Simulation summary

Ga2Au2Ni3 in R-3m | HSE06 hybrid DFT | density of electronic states g(E) within roughly 0.2 eV on either side of the Fermi level: 0.412 states/eV per atom | modulus of rigidity (Hill average): 28.92 GPa | aggregate Young's modulus Y (VRH): 81.14 GPa | Poisson's ratio (Hill): 0.403 | longitudinal sound velocity v_l (polycrystalline): 3.837 km/s | transverse sound velocity v_t of the polycrystalline aggregate: 1.549 km/s
RuO2 in C2/m | DFT (PBEsol) | density of electronic states g(E) within roughly 0.2 eV on either side of the Fermi level: 0.535 states/eV per atom
Pd2Fe3Mn2 in I4mm | r2SCAN meta-GGA (remark: doubtful: the cells may be in different spin or electronic states, so their differences needn't come from the stated change) | density of electronic states g(E) within roughly 0.2 eV on either side of the Fermi level: 0.789 states/eV per atom | spin polarization near E_F: -19.69 % | largest single-site spin moment (m_max): 3.506 μ_B
Mn3CrTa2 in R-3m, spins 120° order | WC (remark: doubtful) | density of electronic states g(E) within roughly 0.2 eV on either side of the Fermi level: 1.726 states/eV per atom
Ga3Co2Mn in P4/mmm | AM05 | density of electronic states g(E) within roughly 0.2 eV on either side of the Fermi level: 0.443 states/eV per atom | spin polarization near E_F: -7.98 % | largest single-site spin moment (m_max): 2.314 μ_B
Al2CuCo2Ti in Amm2 | r2SCAN meta-GGA | density of electronic states g(E) within roughly 0.2 eV on either side of the Fermi level: 0.471 states/eV per atom
CrVCaB6 in Imm2, +0.8% biaxial strain in the (001) plane | DFT (PBEsol) | density of electronic states g(E) within roughly 0.2 eV on either side of the Fermi level: 0.387 states/eV per atom | E_strained − E_unstrained: 1.607 meV/atom | average in-plane stress (tensile positive): 3.393 GPa
PtIrBaO6 in P312, +0.5% biaxial strain in the (0001) plane | DFT-LDA | density of electronic states g(E) within roughly 0.2 eV on either side of the Fermi level: 0.791 states/eV per atom | spin polarization near E_F: 5.52 % | largest single-site spin moment (m_max): 0.352 μ_B
RuAlMo4N2 in P-6m2, -1% uniaxial strain along [11-20] | DFT (PBEsol) | density of electronic states g(E) within roughly 0.2 eV on either side of the Fermi level: 0.625 states/eV per atom | E_strained − E_unstrained: 0.786 meV/atom | uniaxial stress σ (positive in tension): -2.386 GPa
Mn4N in Pm-3m, +3% biaxial strain in the (110) plane | DFT (PBEsol) (remark: doubtful: the run may have ended in a false, metastable or unconverged electronic or spin state) | density of electronic states g(E) within roughly 0.2 eV on either side of the Fermi level: 1.016 states/eV per atom | spin polarization near E_F: 54.68 % | largest single-site spin moment (m_max): 3.241 μ_B | E_MCA (positive: easy axis, negative: easy plane): 0.018 meV/atom | volumetric magnetocrystalline anisotropy K_mc (positive for easy axis, negative for easy plane): 0.276 MJ/m³ | atomic orbital magnetic moment (most magnetic element): 0.025 μ_B; vs expt.: Mn4N (Pm-3m): magnetic anisotropy constant 0.22 MJ/m³ (uniaxial Ku, epitaxial (100) film on MgO(001) or SrTiO3(001), c/a 0.99, molecular beam epitaxy film); unstrained Mn4N (Pm-3m): ordered moment 3.9 μB (for Mn, corner site, neutron diffraction)
Cu4AgRu3 in P2/m | DFT (PBEsol) | density of electronic states g(E) within roughly 0.2 eV on either side of the Fermi level: 0.994 states/eV per atom
SnNi6Cr in P4/mmm, +2% uniaxial strain along [001] | mBEEF | density of electronic states g(E) within roughly 0.2 eV on either side of the Fermi level: 0.969 states/eV per atom | spin polarization near E_F: 1.60 % | largest single-site spin moment (m_max): 2.584 μ_B
VHfSeTe3 in Pm | DFT (PBEsol) | density of electronic states g(E) within roughly 0.2 eV on either side of the Fermi level: 0.501 states/eV per atom | spin polarization near E_F: 63.20 % | largest single-site spin moment (m_max): 1.893 μ_B
Al2WTi2 in C2/m, +2.4% biaxial strain in the (001) plane, other dimensions held | rMS-RPBEl | density of electronic states g(E) within roughly 0.2 eV on either side of the Fermi level: 0.750 states/eV per atom
IrCuAl2 in Cmme, -2.4% uniaxial strain along [010] | DFT-LDA | density of electronic states g(E) within roughly 0.2 eV on either side of the Fermi level: 0.089 states/eV per atom
CuNi2Ru3 in P4mm | EV93 | density of electronic states g(E) within roughly 0.2 eV on either side of the Fermi level: 1.267 states/eV per atom
UCoGa5 in P4/mmm | WC | density of electronic states g(E) within roughly 0.2 eV on either side of the Fermi level: 0.653 states/eV per atom
Ru2MoNb3 in P4/mmm, +2% biaxial strain in the (001) plane, other dimensions held | DFT (PBEsol) | density of electronic states g(E) within roughly 0.2 eV on either side of the Fermi level: 0.822 states/eV per atom | E_strained − E_unstrained: 19.71 meV/atom | average in-plane stress (tensile positive): 10.37 GPa
SnAgAu4 in C2/m | r2SCAN meta-GGA | density of electronic states g(E) within roughly 0.2 eV on either side of the Fermi level: 0.238 states/eV per atom
AlHg4Hf5 in P4/mmm | MS-B86bl | density of electronic states g(E) within roughly 0.2 eV on either side of the Fermi level: 0.823 states/eV per atom
rhombohedral CuLaO3, -1% biaxial strain in the (0001) plane | r2SCAN meta-GGA | density of electronic states g(E) within roughly 0.2 eV on either side of the Fermi level: 0.242 states/eV per atom | E_strained − E_unstrained: 2.210 meV/atom | average in-plane stress (tensile positive): -2.881 GPa
LiPd2Sb in Fm-3m | r2SCAN meta-GGA | density of electronic states g(E) within roughly 0.2 eV on either side of the Fermi level: 0.380 states/eV per atom | average electron speed at the Fermi level: 8.641 10⁵ m/s
SnInMgSb in P4mm | r2SCAN meta-GGA | density of electronic states g(E) within roughly 0.2 eV on either side of the Fermi level: 0.343 states/eV per atom | average electron speed at the Fermi level: 9.573 10⁵ m/s
Cu3Co in Cmmm, on the lattice of CoPt3 | DFT (PBEsol) | density of electronic states g(E) within roughly 0.2 eV on either side of the Fermi level: 1.102 states/eV per atom | average electron speed at the Fermi level: 2.360 10⁵ m/s | spin polarization near E_F: -71.25 % | largest single-site spin moment (m_max): 1.692 μ_B | atomic orbital magnetic moment (most magnetic element): 0.158 μ_B